Computed values

| crystal | space group | system | functional | remark | result |
|---|---|---|---|---|---|
| Sc6As2S | No. 12 | (010)-oriented surface, 5.6 Å film | r2SCAN | - | E_vac − E_F 3.4 eV |
| Ca3Pd2Au | No. 65 | - | HSE06 | - | theoretical electronic band gap 0.0 eV |
| AuSn3Sb2 | No. 139 | Sn-site Ge (Ge_Sn) (next to 4 Au and 2 Sb), 1 in 15 | r2SCAN+SOC | doubtful: it includes the strain energy of another functional's geometry | substitution energy 0.8 eV |
| ZrTa2Si2 | No. 127 | Zr-site Hf (Hf_Zr), 1 in 6 | PBEsol | - | D(E) averaged from about 0.4 eV below to about 0.4 eV above E_F 0.332 states/eV per atom |
| ordered In0.6Al0.4As | No. 12 | neutral Al vacancy (V_Al), 30-atom cell, from the pure elements | r2SCAN+rVV10 | - | ΔE_f 2.0 eV |
| Nb2Co3Cu | Ama2 | (010) surface, 8.2 Å film | PBEsol | - | E_vac − E_F 4.3 eV |
| Zr2Co2Sn | No. 65 | (100)-oriented surface, 7.8 Å film | v2-sregTM | - | E_vac − E_F 4.0 eV |
| MgPdAuZn | - | (110) film, about 13 Å thick, with Pt for the outermost Au | BEEF-vdW | - | E_vac − E_F 4.5 eV |